Computed values

## Mo3S5Te [Cm]
rVV10 results
volume: 20.0 Å³/atom

## Y4CNS2 [P2/m]
PBEsol results
volume: 17.7 Å³/atom

## NiPtAl [Pnma]
LDA results
volume: 12.7 Å³/atom

## AlGaIn3AsSb4 [Pm, No. 6]
PBEsol results
volume: 30.8 Å³/atom

## CuSr2S3 [Immm, No. 71]
r2SCAN results
volume: 23.7 Å³/atom

## MgCa2Se3 [Immm, No. 71]
PBEsol results
volume: 23.6 Å³/atom

## Ag4Cu3Pd3 [Cmmm]
r2SCAN results
volume: 14.9 Å³/atom

## CdSnO3 [R-3c]
MACE-MPA-0 (machine-learned potential) results
volume: 12.7 Å³/atom

## MoSSe [Pmma, No. 51]
HSE06+D3 results
volume: 18.9 Å³/atom

## CsCaBr3 [Cmcm]
r2SCAN+D3(BJ) results
volume: 35.2 Å³/atom

## Cu3Sr2O5 [Cmmm, No. 65]
MACE-MPA-0 (machine-learned potential) results
volume: 13.6 Å³/atom

## Ni8Ti [I4/mmm, No. 139]
MEAM (force field) results
volume: 11.4 Å³/atom